Computed values

[SCAN] Sr2Pd3AuGe4 [C222] (remark: doubtful: it includes the strain energy of another functional's geometry): energy of mixing ΔE_mix (reference states: SrPd2Ge2 and SrAu2Ge2, both in space group I4/mmm) = -2.986 meV per atom